* MoPd4 (space group R-3m), (10-11) surface, 7.1 Å film: DFT (r2SCAN) work function 4.78 eV
* tetragonal MgHf4In5(101) surface (space group #123), film thickness 12.2 Å: DFT (PBEsol) work function 3.76 eV
* orthorhombic Ba2Sr3Pd(100) surface (space group #71), film thickness 11.0 Å: r²SCAN+SOC work function 2.49 eV
* rhombohedral Pt2CuZn(11-20) surface (space group #166), film thickness 6.9 Å: r²SCAN+SOC work function 4.69 eV
* hexagonal V4AuAsN2(11-20) surface (space group #187), film thickness 6.0 Å: r²SCAN+SOC work function 4.34 eV
* Nb3Cu2 (space group I4/mmm), (110) surface, 9.2 Å film: DFT (PBEsol) work function 4.68 eV
* orthorhombic Ti6AuGa5(001) surface (space group #71), film thickness 5.9 Å: DFT (LDA) work function 3.92 eV
* In4Sn5 (space group C2/m), (010) surface, 7.2 Å film: hybrid DFT (HSE06) work function 4.05 eV